{"formula": "half-Heusler LiMgSb", "sg": "#216", "xc": "DFT (r2SCAN)", "shear modulus μ [GPa]": 29, "E-modulus [GPa]": 71}
{"formula": "InAsO3", "sg": "Pnma", "xc": "DFT (r2SCAN)", "shear modulus μ [GPa]": 61, "E-modulus [GPa]": 157}
{"formula": "Ir2O3", "sg": "#167", "xc": "DFT (r2SCAN)", "shear modulus μ [GPa]": 103, "E-modulus [GPa]": 273}
{"formula": "CsRbHf4Zr4N10", "sg": "Pmc21", "xc": "r2SCAN+rVV10", "shear modulus μ [GPa]": 103, "E-modulus [GPa]": 259}